Simulation summary

WTiO4 (Cmmm), -1% uniaxial strain along [100]; PBEsol; density of states within about 0.2 eV of the Fermi level 0.609 states/eV per atom
TaMo5 (Cmmm); RPBE (remark: doubtful: the average over energy may be far from the value at the Fermi level itself, and can even change the other way); density of states within about 0.2 eV of the Fermi level 0.540 states/eV per atom